Calculated properties

Within MACE-MPA-0 (machine-learned potential), Mg3Pd2Y (P6/mmm, No. 191) is found to have an atomic volume of 20 Å³/atom.